* the first intermediate in the aqueous oxidation of the Ga-P bond of Ga(OH)2(H2O)-PH2 (a cluster model of GaP) by H2O2, 4 further explicit waters, etchant at 1 mol/L, multistep oxidation; at this point: with the bond whole and a new group other than water on the metal: B3LYP-D4/C-PCM Ga-P distance (bond to the leaving group) 2.331 Å
* the reaction CF3CHCHC(CF3)O* → CF3CCHC(CF3)O* + H* on Al/Cu-terminated θ-CuAl2(101): harmonic transition-state theory on optB88-vdW//rev-vdW-DF2 (remark: the same calculation in rev-vdW-DF2 missed its lab check on barriers; the surface itself rearranges) log10 of the forward rate constant in s⁻¹ (200 °C) 0.0, log10 of the forward rate constant in s⁻¹ (300 °C) 2.4, log10 of the forward rate constant in s⁻¹ (400 °C) 4.0
* Ga dangling bond (backed by three N) with the Ga replaced by Ge, near the interface of Si₃N₄ on the polar faces of Al₀.₂₅Ga₀.₇₅N, in Al₀.₂₅Ga₀.₇₅N, 0.6 Å from the metal-polar Al₀.₂₅Ga₀.₇₅N(0001)/Si₃N₄ interface (no. 1): HISS (remark: one site in one model; the same calculation in HSE06 missed its lab check) transition level above valence band of Al0.25Ga0.75N (+2/+1) 1.85 eV, transition level above valence band of Al0.25Ga0.75N (+1/0) 2.19 eV
* clean C54-TiSi₂(001), C atom (bonded to 3 H and C; one of 6 alike) of intact adsorbed Ti(OiPr)4, adsorbed at a surface density of 0.64 × 10¹⁴ per cm²: PBEsol ΔSCF on r2SCAN+rVV10 geometries (remark: not checked against measurements; the thin slab distorts; the surface is metastable, as it has a lower form; the hole is probably overscreened in this small cell; a charge-transfer final state, so the main line may lie higher) core-level C 1s binding-energy shift (relative to C bonded to 3 H and C in gaseous Ti(OiPr)4, after adding the adsorbate-free surface's work function) -1.03 eV
* bare β-Ga₂O₃(010) slab, etch step (*F)(*O)2(*OH)GaF2 → the surface without it + GaF3(g) (GaF3 leaving; once the site has reacted with 3 HF), simulation cell of 1.37 nm²: r2SCAN+rVV10 (remark: other bonds change too; the surface is metastable, as it has a lower form) theoretical gap of the thin slab with its surface states (after the step, with any gaseous product gone) 1.85 eV
* molybdenum phosphide (MoP) (space group P6̄m2), diffusion of interstitial carbon, slowest direction, parallel to [001]: r2SCAN+rVV10 + harmonic transition-state theory on rescaled r2SCAN geometries and vibrations (remark: not checked against measurements; most of the impurity would be trapped at vacancies, so a measured diffusivity would be lower) log10 of the diffusivity in m²/s (100 °C) -30.7, log10 of the diffusivity in m²/s (400 °C) -19.6, log10 of the diffusivity in m²/s (800 °C) -14.4, activation energy of diffusion (Arrhenius slope at 400 °C) 1.84 eV, log10 of the diffusion prefactor D0 in m²/s (400 °C) -5.8
* amorphous In-Ga oxide (In:Ga = 1:2), Ga atom (bonded to 5 O at 1.88 to 2.16 Å), defect-free, quenched sample 5: LAK on r2SCAN geometries (remark: such values missed their lab check; a learned potential made the glass) quadrupole coupling C_Q of ⁷¹Ga 22.3 MHz
* ZnMgSe₂ (space group P4̄m2), Pᵢ defect, ordered phase of the alloy: DD-RSH-CAM (remark: a lower state may be missing; a further charge may be stable; this method missed its lab check) lowest stable charge -1 e